At the HISS level, the Pt-Pd-Bi compound PtPd3Bi8 [R-3] shows a theoretical energy band gap of 0.0 eV. According to SevenNet-l3i5 (machine-learned potential), the (11-20) surface of ScSb (scandium antimonide) [P63/mmc] (6.1 Å thick layer) has a surface energy γ of 1.0 J/m^2. According to DFT (LDA), MgAlGaGeN4 [Ima2] has an atomic volume of 11 Å³/atom. According to DFT (PBEsol), indium gallium aluminum phosphide (In3GaAl2P6) [C222] has an E_f of -0.3 eV atom⁻¹.